CsAu(SO4)2 (P21/c) by DFT-r2SCAN -> energy above hull 0.0 meV/atom, cohesive energy 4.06 eV/atom, density 4.37 g/cm³, formation energy with spin-orbit coupling -1.343 eV/atom